Crystal	Space group	Functional	Result
Au$_{4}$NiSc$_{5}$	#123	DFT-r2SCAN	mean Bader basin volume (Sc) 11.0 Å³; mean Bader basin volume (Ni) 22.0 Å³; mean Bader basin volume (Au) 27.4 Å³
InPdRhBa$_{6}$	#149	DFT-r2SCAN	mean Bader basin volume (Ba) 42.6 Å³; mean Bader basin volume (Rh) 45.9 Å³; mean Bader basin volume (Pd) 46.5 Å³; mean Bader basin volume (In) 87.5 Å³
DyRhIn5	P4/mmm, tetragonal	DFT-r2SCAN	mean Bader basin volume (Dy) 18.1 Å³; mean Bader basin volume (Rh) 21.3 Å³; mean Bader basin volume (In) 23.9 Å³
PaLiAsO	#129	DFT-r2SCAN	mean Bader basin volume (Li) 3.5 Å³; mean Bader basin volume (Pa) 18.9 Å³; mean Bader basin volume (As) 33.3 Å³; mean Bader basin volume (O) 11.1 Å³
bavsiite (VBaSi$_{2}$O$_{7}$)	-	r²SCAN+U	mean Bader basin volume (Ba) 24.7 Å³; mean Bader basin volume (V) 7.8 Å³; mean Bader basin volume (Si) 2.7 Å³; mean Bader basin volume (O) 15.0 Å³
PbK$_{2}$Si$_{4}$O$_{10}$	#2	DFT-r2SCAN	mean Bader basin volume (K) 19.9 Å³; mean Bader basin volume (Pb) 26.6 Å³; mean Bader basin volume (Si) 2.8 Å³; mean Bader basin volume (O) 17.8 Å³
K4GeO3(NH2)2	P21/c	DFT-r2SCAN	mean Bader basin volume (K) 20.5 Å³; mean Bader basin volume (Ge) 8.6 Å³; mean Bader basin volume (O) 18.7 Å³; mean Bader basin volume (N) 19.6 Å³; mean Bader basin volume (H) 4.6 Å³
PbTc2O6	R-3m	DFT-r2SCAN	mean Bader basin volume (Pb) 22.3 Å³; mean Bader basin volume (Tc) 9.6 Å³; mean Bader basin volume (O) 12.2 Å³
OsRb$_{2}$Cl$_{5}$F	#107	r²SCAN+rVV10	mean Bader basin volume (Rb) 26.8 Å³; mean Bader basin volume (Os) 13.3 Å³; mean Bader basin volume (Cl) 29.0 Å³; mean Bader basin volume (F) 18.1 Å³
RhCo$_{2}$Nb	#123	DFT-r2SCAN	mean Bader basin volume (Nb) 12.2 Å³; mean Bader basin volume (Co) 11.9 Å³; mean Bader basin volume (Rh) 16.1 Å³
Y2AuGe3	Fmmm	DFT-r2SCAN	mean Bader basin volume (Y) 16.4 Å³; mean Bader basin volume (Au) 26.6 Å³; mean Bader basin volume (Ge) 22.4 Å³
ZnNi$_{2}$Sr$_{2}$	#15	DFT-r2SCAN	mean Bader basin volume (Sr) 20.8 Å³; mean Bader basin volume (Ni) 24.0 Å³; mean Bader basin volume (Zn) 22.8 Å³
Cs2AgInAt6	Fm-3m	r²SCAN+rVV10	mean Bader basin volume (Cs) 43.0 Å³; mean Bader basin volume (Ag) 20.8 Å³; mean Bader basin volume (In) 20.1 Å³; mean Bader basin volume (At) 52.8 Å³
Sc$_{4}$GeCBi	#63	DFT-r2SCAN	mean Bader basin volume (Sc) 11.9 Å³; mean Bader basin volume (Ge) 37.7 Å³; mean Bader basin volume (C) 16.4 Å³; mean Bader basin volume (Bi) 41.1 Å³
NbRb$_{2}$S$_{3}$	#2	r²SCAN+rVV10	mean Bader basin volume (Rb) 29.1 Å³; mean Bader basin volume (Nb) 15.7 Å³; mean Bader basin volume (S) 38.0 Å³
Sc2Pt2Al3Ge	Cm	DFT-r2SCAN	mean Bader basin volume (Sc) 11.5 Å³; mean Bader basin volume (Pt) 31.7 Å³; mean Bader basin volume (Al) 9.9 Å³; mean Bader basin volume (Ge) 20.5 Å³
Rh$_{5}$RuTi$_{6}$	#71	DFT-r2SCAN	mean Bader basin volume (Ti) 9.5 Å³; mean Bader basin volume (Ru) 19.9 Å³; mean Bader basin volume (Rh) 19.9 Å³
CoFe$_{3}$V	#11	DFT-r2SCAN	mean Bader basin volume (V) 10.2 Å³; mean Bader basin volume (Fe) 12.3 Å³; mean Bader basin volume (Co) 12.4 Å³
InCo$_{6}$La$_{12}$	#204	DFT-r2SCAN	mean Bader basin volume (La) 28.4 Å³; mean Bader basin volume (Co) 22.6 Å³; mean Bader basin volume (In) 46.3 Å³
Au$_{2}$AgMg$_{3}$Sc$_{2}$	#115	DFT-r2SCAN	mean Bader basin volume (Sc) 12.0 Å³; mean Bader basin volume (Mg) 7.5 Å³; mean Bader basin volume (Ag) 25.6 Å³; mean Bader basin volume (Au) 39.4 Å³
Ta2Co3Ni2	C2/m	DFT-r2SCAN	mean Bader basin volume (Ta) 13.1 Å³; mean Bader basin volume (Co) 12.0 Å³; mean Bader basin volume (Ni) 12.5 Å³
C$_{9}$H$_{12}$F$_{9}$OP	#161	r²SCAN+rVV10	mean Bader basin volume (C) 7.3 Å³; mean Bader basin volume (H) 6.1 Å³; mean Bader basin volume (P) 4.9 Å³; mean Bader basin volume (O) 19.0 Å³; mean Bader basin volume (F) 15.2 Å³
C$_{12}$H$_{11}$N$_{3}$O$_{4}$	#4	r²SCAN+rVV10	mean Bader basin volume (C) 9.8 Å³; mean Bader basin volume (H) 5.0 Å³; mean Bader basin volume (O) 16.6 Å³; mean Bader basin volume (N) 12.5 Å³
YPb$_{2}$TlCl$_{8}$	#10	r²SCAN+rVV10	mean Bader basin volume (Tl) 31.3 Å³; mean Bader basin volume (Pb) 25.0 Å³; mean Bader basin volume (Y) 14.1 Å³; mean Bader basin volume (Cl) 34.0 Å³
Ir$_{5}$Fe$_{3}$	#65	DFT-r2SCAN	mean Bader basin volume (Fe) 9.3 Å³; mean Bader basin volume (Ir) 16.1 Å³
Cu$_{4}$Pd$_{3}$Ni	#71	DFT-r2SCAN	mean Bader basin volume (Ni) 11.1 Å³; mean Bader basin volume (Pd) 15.3 Å³; mean Bader basin volume (Cu) 11.3 Å³
AgKCl$_{2}$	#63	r²SCAN+rVV10	mean Bader basin volume (K) 21.0 Å³; mean Bader basin volume (Ag) 23.1 Å³; mean Bader basin volume (Cl) 31.3 Å³
C$_{4}$H$_{14}$Br$_{4}$N$_{2}$Sn	#14	r²SCAN+rVV10	mean Bader basin volume (N) 10.1 Å³; mean Bader basin volume (H) 6.1 Å³; mean Bader basin volume (Sn) 13.7 Å³; mean Bader basin volume (C) 9.0 Å³; mean Bader basin volume (Br) 38.4 Å³
Y2MnPt3Al4	P-4m2, tetragonal	DFT-r2SCAN	mean Bader basin volume (Y) 15.6 Å³; mean Bader basin volume (Mn) 17.0 Å³; mean Bader basin volume (Pt) 33.8 Å³; mean Bader basin volume (Al) 8.4 Å³
SnAg$_{6}$Ca$_{12}$	#204	DFT-r2SCAN	mean Bader basin volume (Ca) 18.9 Å³; mean Bader basin volume (Ag) 46.3 Å³; mean Bader basin volume (Sn) 70.0 Å³
RuK$_{2}$OF$_{4}$	#55	DFT-r2SCAN	mean Bader basin volume (K) 19.2 Å³; mean Bader basin volume (Ru) 10.8 Å³; mean Bader basin volume (O) 13.5 Å³; mean Bader basin volume (F) 14.8 Å³
Sn$_{3}$La$_{6}$O$_{2}$	#139	DFT-r2SCAN	mean Bader basin volume (La) 24.9 Å³; mean Bader basin volume (Sn) 47.9 Å³; mean Bader basin volume (O) 14.5 Å³